Simulation summary

amorphous SiO2 with one OH group to six Si (modelled as Si36O75H6), reaction Si-O + H2 → Si-H + H-O of one molecule with one Si-O bond, at one 1.61 Å bond picked as typical, with the attacked Si bonded to 4 O, and the leaving O to 2 Si at an angle of 157° to the bond, at the transition state | r²SCAN+rVV10 (remark: the glass is a bond-switching model) | Bader charge of the attacked Si 3.21 e | Bader charge of the leaving O -1.52 e | Bader charge of the molecule's attacking H -0.59 e | Bader charge of the transferred H 0.55 e
gaseous BiOF, name: fluorooxobismuth | binary-encounter-Bethe (BEB) theory on Hartree-Fock orbitals with an ωB97M-V threshold (remark: not checked against measurements) | total electron-impact ionization cross section at 100 eV 6.37 Å² | total electron-impact ionization cross section at 200 eV 5.33 Å² | total electron-impact ionization cross section at 500 eV 3.27 Å² | total electron-impact ionization cross section at 1000 eV 2.02 Å²
diamond cubic Si, Pb at a substitutional site, electrically neutral | HSE06 (partly with r²SCAN force constants) + T-matrix and Boltzmann transport (remark: the same calculation in r2SCAN missed its lab check; rough, as it's largely extrapolated to long waves) | lattice thermal conductivity at 300 K (1e21 defects/cm³) 17.1 W/(m K)
short-circuited capacitor of tetragonal P4mm BaTiO3(001) with TiC(001) electrodes, 17 cation planes thick, ending in TiO2, rock-salt TiC strained to fit the film, abrupt single-domain model | RPBE on r²SCAN+rVV10 geometries (remark: not checked against measurements; the electrode is strained by up to 8.2%; carriers spilled into the film in r2SCAN+rVV10, so barriers and fields reflect a pinned band edge, not the interface) | out-of-plane electric field in the film (negative if it opposes the polarization) -2.3 MV/cm
clean Mo(110) compared with amorphous SiO2 with an OH density of 4.1 nm⁻², initial uptake of diethylzinc after the inhibitor (dimethylamino)trimethylsilane (100 Pa; a full layer wherever it stays), precursor pressure of 10 Pa | transition-state theory on rev-vdW-DF2//r²SCAN+rVV10 (no better than guessing on published processes) (remark: this method missed its lab check on sticking probabilities; first steps on ideal surfaces, not a film's selectivity; one patch of a glass that a learned potential made; the slab has a lower form; this approach missed its lab check on selectivity; uptake on Mo(110) may be too high; uptake on SiO2 may be too high) | log10 of the uptake rate on Mo(110) over that on SiO2 (150 °C) 14.4 | log10 of the uptake rate on Mo(110) over that on SiO2 (250 °C) 12.6
trigonal Al3 Ni2 in P-3m1, single Al self-diffusion hop by the vacancy mechanism, 2.73 Å hop from the Al 2d site to a symmetry-equivalent site, Δr = (0.33, 0.67, -0.3) in fractional coordinates | RPBE (remark: not checked against measurements) | energy barrier 0.53 eV
amorphous In-Ga-Zn oxide (In:Ga:Zn = 1:1:2), Zn atom (bonded to 4 O; 3.99 Å from the defect) at interstitial H (charge -1; as a hydroxyl; nearest metals Zn at 2.4 Å, Zn at 2.5 Å, In at 2.7 Å, Zn at 2.8 Å and Zn at 3.3 Å) | r2SCAN (remark: not checked against measurements; a learned potential made the glass; metals trap two of the electrons, and in HSE06 such forms are almost never as stable as charge +1; includes a lasting rearrangement of the glass; without the cell's charged background, about 0.2 eV higher per unit of positive charge; with the core hole its sign may differ) | initial-state Zn 1s binding-energy shift (relative to its element's mean in the defect-free film) -0.23 eV | initial-state Zn 1s binding-energy shift (relative to the same atom without the defect) 0.18 eV
Mo(N(CH3)2) adsorbed on Si-terminated hexagonal MoSi2(10-11) | rev-vdW-DF2 (remark: this method missed its lab check) | formation energy (against Mo(s), CH4(g), NH3(g) and H2(g)) 1.43 eV
otherwise bare NiSi(010) slab (Pnma, with b the smallest lattice parameter) carrying 0.9 H adatoms per nm², A = 1.13 nm² per surface cell | r²SCAN+rVV10 (remark: from a provisional projection; the starting surface has a lower form) | mean H-Si ICOHP (added H bonded to 1 Si) -5.93 eV | mean H-Si bond order ICOBI (added H bonded to 1 Si) 0.87
the gas-phase dissociation SiFI2⁺ → SiFI⁺ + I | ωB97M-V//ωB97X-D3(BJ) (remark: not checked against measurements) | dissociation energy at 0 K 3.15 eV
zinc-blende InP in F-43m, interstitial Li atom, defect charge +1, carrier-phonon scattering not included | r²SCAN + T-matrix and Boltzmann transport (remark: this method missed its lab check on dopants that give free carriers; the defect's scattering is probably a little low) | lattice thermal conductivity at 300 K (1e17 defects/cm³) 64.2 W/(m K) | lattice thermal conductivity at 300 K (1e18 defects/cm³) 63.8 W/(m K) | lattice thermal conductivity at 300 K (1e19 defects/cm³) 60.1 W/(m K) | lattice thermal conductivity at 300 K (1e20 defects/cm³) 42.5 W/(m K) | lattice thermal conductivity at 300 K (1e21 defects/cm³) 20.3 W/(m K)
one K atom on free-standing monolayer GaSe with one Se vacancy in the upper face | rev-vdW-DF2 on r²SCAN+rVV10 geometries (remark: the same calculation in r2SCAN+rVV10 missed its lab check; may not be converged) | energy relative to the free atom (at the transition state for passing through) 1.14 eV | energy relative to an adatom on the pristine sheet (at the transition state for passing through) 2.40 eV
(Al + Cl)-doped rutile TiO2 (16-f.u. cell, 1 Ti replaced with Al, 1 O replaced with Cl), lowest-energy configuration found, relaxed to zero stress, space group Cm | r²SCAN+rVV10 (remark: not checked against measurements; the rutile cell can't hold a distortion that may lower it) | mean bond length of Ti 1.945 Å | shortest bond of Ti 1.773 Å | effective coordination number of Ti 5.6 | largest displacement of Ti from its ideal site 0.43 Å | mean bond length of Al 1.901 Å | shortest bond of Al 1.854 Å
aqueous Si-Si cleavage reaction between HF and the Si(OH)2F-SiH3 cluster model of silicon, microsolvated by 3 extra waters, 1 mol/L etchant, associative route | ωB97M-V/SMD//B3LYP-D4 (remark: this method missed its lab check) | Gibbs energy of the reactant complex relative to the separated reactants (25 °C) 18.7 kJ/mol | Gibbs energy of the first transition state relative to the separated reactants (Si-F forms and 2 H transfers, 25 °C) 35.2 kJ/mol | Gibbs energy of the intermediate relative to the separated reactants (adduct, 25 °C) 23.0 kJ/mol | Gibbs energy of the second transition state relative to the separated reactants (Si-Si breaks and 3 H transfers, 25 °C) 81.6 kJ/mol | Gibbs energy of the product complex relative to the separated reactants (25 °C) -115.9 kJ/mol
TaF5 + SiH2Cl2 → TaHF4 + SiHCl2F ligand-exchange transition state in the gas phase, S = 0 pathway | ωB97X-D3(BJ) | Si-F distance (forming bond) 1.82 Å | Si-F Mayer bond order (forming bond) 0.60
FeB-type YNi, r2SCAN-relaxed structure, b < c < a | PBEsol | ballistic conductance per area (across the (111) plane) 0.521 ×10¹⁵ S/m²
polar Pca2₁ phase of HfO2 with 12.5 cat.% Y and compensating vacancies on 3.12% of O sites, (111) film, 0% biaxial strain, Hf28Y4O62 SQS cell, single domain, axis 1 = long axis, axis 3 ∥ P (fluorite reference) | PBEsol (remark: not checked against measurements) | piezoelectric constant e33 -0.53 C/m² | piezoelectric constant e31 0.10 C/m² | piezoelectric constant e32 -0.91 C/m² | piezoelectric constant e15 0.28 C/m² | piezoelectric constant e24 0.71 C/m²
reaction Ru(CO)* → Ru* + CO* on Ru(0001) precovered with 9.8 CO per nm², lateral cell area: 1.02 nm² | harmonic transition-state theory on r²SCAN+rVV10//rev-vdW-DF2 (remark: the same calculation in rev-vdW-DF2 missed its lab check on clean surfaces' barriers; an adsorbed state may be short-lived; only an estimate, as no saddle converged; may be too fast, as any rise to the separated fragments isn't counted) | log10 of the forward rate constant in s⁻¹ (200 °C) 10.9 | log10 of the forward rate constant in s⁻¹ (300 °C) 11.2 | log10 of the forward rate constant in s⁻¹ (400 °C) 11.5
amorphous In-Ga-Zn oxide (In:Ga:Zn = 4:2:3), O atom (neighbours Ga at 1.94 Å (which has 5 O), Zn at 1.96 Å (4 O), In at 2.21 Å (6 O), In at 2.25 Å (5 O); 2.45 Å from the defect) at an O vacancy (charge 0; the missing O was bonded to 3 In and 1 Zn; nearest metals In at 1.9 Å, In at 2.2 Å, Zn at 2.3 Å, In at 2.3 Å and Zn at 3.2 Å) | r²SCAN with a full core hole (remark: such values missed their lab check; a learned potential made the glass; it may ionize in a larger cell) | shift of the onset of the O K-edge absorption (relative to the same atom without the defect) -0.21 eV | shift of the centroid of the O K-edge absorption (relative to the same atom without the defect) -0.01 eV
non-crystalline InGaZnO4 formed by cooling at 270 kelvin per picosecond, Zn atom (neighbours O at 1.95, 2.01 and 2.04 Å; H at 1.59 Å; nearest metal Zn at 2.71 Å; 1.59 Å from the defect) at interstitial H (charge -1; as H on metal; nearest metals Zn at 1.6 Å, Zn at 2.0 Å, In at 2.7 Å, Ga at 2.8 Å and Zn at 3.1 Å) | HSE06 on r²SCAN geometries (remark: such values missed their lab check; a learned potential made the glass; usually not the lowest form at this charge; includes a lasting rearrangement of the glass) | quadrupole coupling C_Q of ⁶⁷Zn -22.6 MHz | field-gradient asymmetry η 0.61
Cl segregated to the coincidence interface between Rh(111) and N-terminated wurtzite AlN(000-1), most compressed Rh site, solute density 1/0.75 nm⁻², coincidence cell 4:3, twist 30°, ε(AlN) = -0.1%, -0.1% | r2SCAN (remark: not checked against measurements; an idealized interface, with no sites tried inside the AlN) | segregation energy from a substitutional site in bulk Rh (negative if bound) -1.10 eV
the reaction SiH3N(CH3)2* → SiH2N(CH3)2* + H* on W(110) | RPBE//rev-vdW-DF2 (remark: not checked against measurements) | reaction energy (each species adsorbed separately) -0.28 eV
cubic Ag in Fm-3m, isolated 3.08 nm thick (100) slab, 15 ML thick | r2SCAN | density of states at the Fermi level 0.272 states/(eV atom)
H loss from CH3CH2CH2CH2* to give CH3CH2CH2CH* and H* on Si-terminated C49-TiSi2(021) (a axis shortest, b axis longest) | optB88-vdW//rev-vdW-DF2 (remark: the same calculation in rev-vdW-DF2 missed its lab check) | activation barrier from the adsorbed reactant 0.97 eV